Calculated properties

LDA predicts that the (11-20) surface of Ni2CuAl2 in R3m (9.3 Å film) (remark: doubtful: it includes the strain energy of another functional's geometry) has a surface energy of 1.89 J/m².

SOGGA gives the (101) face of Y₅Ag in #123 (13.6 Å thin film) (remark: doubtful: it includes the strain energy of another functional's geometry) a surface energy of 1.25 J/m².

r2SCAN gives the (100) face of LaPdSn₂ in #63 (11.2 Å thin film) a surface energy of 1.00 J/m².

r2SCAN gives the (11-20) face of ZrTiPt₂Si₂ in #160 (6.3 Å thin film) a surface energy of 2.18 J/m².

r²SCAN+SOC predicts that the (10-10) face of ZrNiAuAl in #164 (11.0 Å thin film) (remark: doubtful: it includes the strain energy of another functional's geometry) has a surface energy of 2.20 J/m².

r2SCAN predicts that the (100) face of Sc₂Zn in #139 (4.9 Å thin film) has a surface energy of 1.45 J/m².

LDA predicts that the (11-20) face of Ba₂TlPCl₂ in #187 (8.9 Å thin film) (remark: doubtful: it includes the strain energy of another functional's geometry) has a surface energy of 0.43 J/m².

LDA gives the (11-20) face of InAl₃As₄ in #156 (4.1 Å thin film) (remark: doubtful: it includes the strain energy of another functional's geometry) a surface energy of 0.69 J/m².

HISS gives the (110) face of V₃W in #225 (10.6 Å thin film) (remark: doubtful: it includes the strain energy of another functional's geometry) a surface energy of 3.06 J/m².

HSE06 gives the (001) face of La₈Al₂Ge in #12 (13.4 Å thin film) (remark: doubtful: it includes the strain energy of another functional's geometry) a surface energy of 0.87 J/m².

r2SCAN gives the (100) face of Al₂PAs in #29 (6.8 Å thin film) a surface energy of 0.41 J/m².

PBEsol predicts that the (100) face of D022 TaNi₃ in #139 (3.6 Å thin film) has a surface energy of 3.02 J/m².